Computed values

According to PW6B95-D3(BJ)//ωB97X-D3(BJ), the gas-phase ligand-exchange reaction YCl3 + Al(C2H5)3 → Y(C2H5)Cl2 + Al(C2H5)2Cl (remark: not checked against measurements) has an enthalpy of reaction at 298 K of 46.4 kJ mol⁻¹.

At the RPBE on rescaled r2SCAN geometries level, the Ti_Ru-O_i pair in ruthenium (Ru) (P63/mmc) (supercell with 96 lattice sites) (remark: not checked against measurements) shows a binding energy (most stable structure identified, positive for attraction and negative for repulsion) of 0.984 eV.

According to r2SCAN+rVV10, SiHMe3 adsorbed on fluorinated wurtzite ZnO(10-10), with 11.9 F per nm² (molecular adsorption, coverage 0.75 nm⁻²) (remark: not checked against measurements; the surface is metastable, as it has a lower form) has an E_ads (negative for stable adsorption) of -0.72 eV.

According to ωB97M-V/SMD//B3LYP-D4, Si-H bond cleavage in SiH(SiH3)2-H (Si cluster model) by aqueous HF (associative pathway, 2 additional explicit waters, etchant concentration 1 mol/L) (remark: this method missed its lab check; the change with temperature is unreliable) has a free energy of activation ΔG_act (80 °C, max. rise from reactants or any prior minimum) of 124.1 kJ mol⁻¹ and a log10 k (Eyring, per bond, k in s⁻¹, 80 °C, 1 M etchant) of -5.5.